Calculated properties

## HfIrCu2 in P4/mmm, no. 123, in the HfIrRh2 lattice
GGA-PBEsol results
electrical resistivity at 300 K: 28.1 micro-ohm cm

## RuIn3 in P42/mnm, no. 136, (110) plane strained biaxially by +2%
PET-OMAD-S+D3(BJ) (machine-learned potential) results
remark: without LO-TO splitting
highest-frequency Γ mode without LO–TO splitting: 267 cm^-1

## NbIrSi in F-43m, no. 216
PET-OMAD-S (machine-learned potential) results
remark: without LO-TO splitting
highest-frequency Γ mode without LO–TO splitting: 277 cm^-1

## BaSr2Pd6Sn3 in C2/m, no. 12
GGA-PBEsol results
calculated density: 7.554 g/cc
mean distance to the closest neighbouring atom: 2.790 Å
unit cell dimension a: 7.936 Å
b-axis length: 13.78 Å
unit-cell parameter c: 5.883 Å
cell angle beta (conventional cell): 116.7 degrees

## Zn4S2SeTe in Amm2, no. 38
PBEsol+D3(BJ) results
calculated band gap: 0.99 eV

## NaAlS2 in C2, no. 5, in the NaAlSe2 lattice
GGA-PBEsol results
static relative permittivity: 5.0

## BaH4O2BrCl in Cm
GGA-PBEsol results
volume per atom: 22.3 Å³ per atom

## cadmium metatantalate in Imm2, no. 44
GGA-PBEsol results
volume per atom: 12.8 Å³ per atom

## ScNi4Al in Cmmm, no. 65
MACE-MPA-0 (machine-learned potential) results
bulk modulus B0: 147 GPa

## Al4BP5 in R3m, no. 160
DD-r²SCANH results
calculated band gap: 2.05 eV

## In3AlP4 in I-42m, -2.4% biaxial strain in the (100) plane
r²SCAN results
static relative permittivity: 11.5

## BeZnSeTe in Pmm2, +1.5% uniaxial strain along [001]
HSE results
calculated smallest direct gap: 2.309 eV

## KLiBe2Sb2 in P-3m1, no. 164
GGA-PBEsol results
volume per atom: 21.2 Å³ per atom

## In4LaY in F-43m
r²SCAN results
formation energy per atom: -0.55 eV per atom

## Nb2PtAl3 in Cmmm, no. 65, +2% (001) biaxial strain, out-of-plane dimension fixed
GGA-PBEsol results
density of states N(E) averaged over approximately EF ± 0.2 eV: 0.377 states/eV per atom
strain energy: 14.48 meV atom⁻¹
half-trace of the in-plane stress tensor (compression negative): 6.975 GPa

## carobbiite (potassium fluoride), (111) plane strained biaxially by +1.6%
GGA-PBEsol results
softest optical mode frequency at q = 0 (negative if unstable): 172.5 cm^-1

## Pb4SSe2Te in R3m, no. 160
r²SCAN results
remark: doubtful
harmonic average of the effective mass of holes over crystal directions: 0.143 m₀

## Co2AlGe2 in P-3m1, no. 164
GGA-PBEsol results
softest optical mode frequency at q = 0 (negative if unstable): 151.4 cm^-1

## SrHgSn in P63mc, no. 186, uniaxial [0001] strain of +2%
PET-MAD-S 1.6 (machine-learned potential) results
volume per atom: 29.6 Å³ per atom

## 6H-silicon carbide
MVS results
calculated smallest direct gap: 3.675 eV
lab value: SiC (3C, F-43m): smallest direct gap = 6.0 eV (298 K)

## CsKO in R3m, no. 160
MACE-MPA-0 (machine-learned potential) results
remark: doubtful: it relaxed to a cell whose proportions differ from the given one's by over 8%
softest optical mode frequency at q = 0 (negative if unstable): 74.60 cm^-1

## Ni2PdS4 in Cmmm, no. 65
GGA-PBEsol results
softest optical mode frequency at q = 0 (negative if unstable): 85.68 cm^-1

## Be3Zn3S5Se in P3m1, no. 156, (0001) plane strained biaxially by +2%
GGA-PBEsol results
softest optical mode frequency at q = 0 (negative if unstable): 46.35 cm^-1
average high-frequency dielectric constant: 5.862
direction-averaged n(0): 2.421
optical birefringence (extraordinary minus ordinary): 0.006

## LaRhTe in F-43m, no. 216
vdW-DF3-opt1 results
formation energy per atom: -1.12 eV per atom